Calculated properties

Hf3Ta3W2C8 (P2/m); r2SCAN; density of states within about 0.4 eV of the Fermi level: 0.284 states/eV per atom; energy of mixing from Ta3WC4 and Hf3WC4 in the R-3m structure: -8.164 meV/atom